First-principles data

[DFT-PBEsol] MnVCo6In4 [C2/m]: mean distance from the In site to its 14 nearest neighbours = 2.803 Å